{"compound": "α-cristobalite SiO2(101) surface with 4.9 single silanol groups per nm²", "system": "band of the Si-O stretch of OH bonded to Si (one mode per cell) at the reacting site after the step O-Hf(C5H5)(NMe2)(OH)* + H2O → O-Hf(C5H5)(OH)2* + HNMe2 (earlier: HfCp(NMe2)3 binds at O-H and loses NMe2 as HNMe2, then H2O replaces the grafted group's NMe2 with OH, releasing HNMe2), 1.6 nm² cell", "method": "r2SCAN+rVV10", "remark": "the product may have lower forms", "bond length averaged over the stretching bonds [angstrom]": 1.618, "Cartesian interatomic force constant along the bond [eV/Å²]": 27.6}
{"compound": "GaN(0001), with OH on three in four of the top Ga atoms and H2O on the rest", "system": "band of the O-H stretch of weakly hydrogen-bonded OH bonded to Ga (the lower in wavenumber of 2 such; 5 modes per cell), 1.0 nm² cell", "method": "rev-vdW-DF2", "remark": "the slab has an unscreened polarization field", "bond length averaged over the stretching bonds [angstrom]": 0.981}
{"compound": "otherwise hydrogen-terminated Si(110) surface", "system": "band of the Si-H stretch of SiH bonded to three Si (mixed with the antisymmetric Ge-H stretch of GeH3 bonded to Ge; 2 modes per cell) at the reacting site after the step Ge2H6(g) → GeH3* + GeH3* (at two bonded surface atoms (bare Ge and bare Ge)), 1.3 nm² cell", "method": "rev-vdW-DF2", "remark": "the product may have lower forms", "bond length averaged over the stretching bonds [angstrom]": 1.504}
{"compound": "bare (111)-oriented Rh", "system": "band of the symmetric Rh-C stretch of CH2 bonded to C and two Rh (mixed with the skeletal bend at CH2 bonded to C and two Rh; skeletal bend at Rh bonded to C and 9 Rh; one mode per cell) at the reacting site before the step Et* + H* → C2H6 (earlier: C2H6 dissociates at a bond to H), 1.0 nm² cell", "method": "r2SCAN+rVV10", "bond length averaged over the stretching bonds [angstrom]": 2.129, "Cartesian interatomic force constant along the bond [eV/Å²]": 5.0, "relative contribution of the named vibration to the band [%]": 54}
{"compound": "bare (110)-oriented Mo", "system": "band of the C-H stretch of CH3 bonded to N (the lower in wavenumber of 2 such; 2 modes per cell) at the reacting site before the step NMe2* → MeN=CH2* + H* (earlier: NMe2 is adsorbed alone), 1.1 nm² cell", "method": "DFT (PBEsol)", "bond length averaged over the stretching bonds [angstrom]": 1.121}
{"compound": "β-Si3N4(0001) with 6.0 OH and 6.0 NH per nm²", "system": "band of the antisymmetric Si-O stretch of O bonded to two Si (one mode per cell) at the reacting site after the step O-H* + SiMe3(NMe2) → O-SiMe3* + HNMe2, 1.5 nm² cell", "method": "r2SCAN+rVV10", "remark": "the product may have lower forms", "bond length averaged over the stretching bonds [angstrom]": 1.638, "Cartesian interatomic force constant along the bond [eV/Å²]": 23.3}
{"compound": "aminated monoclinic HfO2(001) with surface densities of 3.8 bridging NH2/nm² and 3.8 bridging OH/nm²", "system": "band of the O-H stretch of hydrogen-bonded OH bonded to two Hf (3 modes per cell) at the reacting site before the step N-H* + MoO2Cl2 → N-MoO2Cl* + HCl, 1.1 nm² cell", "method": "rev-vdW-DF2", "bond length averaged over the stretching bonds [angstrom]": 1.011}
{"compound": "bare (110)-oriented W", "system": "band of the antisymmetric C-H stretch of CH3 bonded to C (the lower in wavenumber of 2 such; 2 modes per cell) at the reacting site after the step Ru(dmbd)(CO)3 → Ru(dmbd)(CO)2* + CO* (dmbd = 2,3-dimethylbutadiene), 1.1 nm² cell", "method": "r2SCAN+rVV10", "remark": "the product may have lower forms", "bond length averaged over the stretching bonds [angstrom]": 1.095, "Cartesian interatomic force constant along the bond [eV/Å²]": 29.1}
{"compound": "InGaZnO4 (amorphous, surface OH: 6.9 nm⁻²)", "system": "band of the Ga-O stretch of O bonded to Ga and Ti (mixed with the Ti-O stretch of OH bonded to Ga and Ti; Ti-Cl stretch of Cl bonded to Ti; one mode per cell) at the reacting site after the step O-H* + TiCl4 → O-TiCl3* + HCl, 1.2 nm² cell", "method": "DFT (PBEsol)", "remark": "one small patch, and a learned potential made the glass; the product may have lower forms", "bond length averaged over the stretching bonds [angstrom]": 1.878}
{"compound": "bare (0001)-oriented Ru", "system": "band of the symmetric Si-C stretch of CH3 bonded to Ru and Si (one mode per cell) at the reacting site before the step SiMe3* → SiMe2* + Me* (earlier: SiMe3(NMe2) dissociates at its bond to NMe2), 1.0 nm² cell", "method": "rev-vdW-DF2", "bond length averaged over the stretching bonds [angstrom]": 1.937}
{"compound": "fluorinated α-Al2O3(1-102), with 8.2 terminal F and 8.2 bridging F per nm²", "system": "band of the Al-F stretch of F bonded to Al (the higher in wavenumber of 2 such; one mode per cell), 1.2 nm² cell", "method": "rev-vdW-DF2", "bond length averaged over the stretching bonds [angstrom]": 1.639}
{"compound": "ZB ZnS(110) at a coverage of 1 H2S per top-layer Zn (2/3 as H2S*, 1/3 as SH* + H*)", "system": "band of the S-H stretch of hydrogen-bonded SH2 bonded to Zn (the higher in wavenumber of 2 such; one mode per cell) at the reacting site before the step S-H* + HfCl4 → S-HfCl3* + HCl, 1.2 nm² cell", "method": "DFT (PBEsol)", "bond length averaged over the stretching bonds [angstrom]": 1.402}
{"compound": "otherwise hydrogen-terminated Ge(110) surface", "system": "band of the Ge-H stretch of GeH bonded to three Ge (one mode per cell) beside the reacting site before the step PH3(g) → PH2* + H* (at two bonded surface atoms (bare Ge and bare Ge)), 1.4 nm² cell", "method": "r2SCAN+rVV10", "bond length averaged over the stretching bonds [angstrom]": 1.550, "Cartesian interatomic force constant along the bond [eV/Å²]": 14.3}
{"compound": "NH2/H-terminated AlN(10-10) (one NH2 on each surface Al, one H on each surface N)", "system": "band of the Hf-N stretch of NH bonded to Al and Hf (mixed with the Hf-N stretch of NH2 bonded to Hf; one mode per cell) at the reacting site before the step N-H* + N-Hf(NH2)3* → (N)2Hf(NH2)2* + NH3 (earlier: HfCl4 binds at N-H and loses Cl as HCl, then NH3 replaces the grafted group's Cl with NH2, releasing HCl (three times)), 0.9 nm² cell", "method": "r2SCAN+rVV10", "bond length averaged over the stretching bonds [angstrom]": 2.041, "Cartesian interatomic force constant along the bond [eV/Å²]": 15.8}
{"compound": "bare (111)-oriented Al", "system": "band of the antisymmetric C-H stretch of CH3 bonded to Si (the higher in wavenumber of 2 such; 2 modes per cell) at the reacting site after the step SiMe3(NMe2) → SiMe3* + NMe2*, 1.1 nm² cell", "method": "DFT (PBEsol)", "remark": "the product may have lower forms", "bond length averaged over the stretching bonds [angstrom]": 1.103}
{"compound": "Ir(111)-(2×2)-O (fcc hollow, 1/4 ML)", "system": "band of the antisymmetric C-H stretch of CH2 bonded to C and Ir (one mode per cell) at the reacting site after the step Ru(EtCp)2 → C14H17Ru* + H* (Ru(EtCp)2 dissociates at a C-H bond of an ethyl's CH3), 1.0 nm² cell", "method": "DFT (PBEsol)", "remark": "the product may have lower forms", "bond length averaged over the stretching bonds [angstrom]": 1.105}